First-principles data

ordered Si0.5Ge0.1Sn0.4 (R3m), under biaxial strain of +0.5% in the (10-10) plane
functional: DFT (r2SCAN)
unit-cell parameter c: 51.48 Å
mass density: 4.368 g cm⁻³
nearest-neighbor distance averaged over all atoms: 2.456 Å
shortest Sn–neighbor distance in the first coordination shell: 2.581 Å
distance from tin to the furthest atom in its first coordination sphere: 2.845 Å
strain perpendicular to the (10-10) plane: -0.273 %